With r2SCAN molecular dynamics, we obtain for the recoil ejection of GeH from the surface of Si0.5Ge0.5(100)-(2×1), with one H on each dimer atom (kick along the outward normal to the group GeH as a whole, which has 2 Ge-Ge and 1 Ge-Si bonds to the surface and whose Ge lies 1.45 Å below the highest atom, 1.22 nm² cell at 0 K, one trajectory after a recoil of 8.735 eV) a Δz(GeH, t = 118.23 fs) of 3.51 angstrom, a Δz(GeH, t = 149.83 fs) of 4.00 angstrom and a Δz(GeH, t = 194.9 fs) of 4.51 angstrom.